When a parallel bilayer of boron phosphide in Ab Ab stacking (stacking order: bottom → top, anions: uppercase) is calculated with rev-vdW-DF2 (remark: not checked against measurements), the energy relative to Ab Bc stacking is 54.52 meV per unit cell and the interlayer spacing d (between the facing atomic planes) is 4.079 Å.